First-principles data

compound & case & method & forward barrier E$_{a}$,fwd, referenced to the adsorbed reactant [eV] \\
\hline
the reaction SiN(C(CH3)(NCH3))(CH3)* → Me-amd* + Si* on Ru(10-15) & Me-amd: N,N'-dimethylacetamidinate & RPBE//rev-vdW-DF2 & 0.62 \\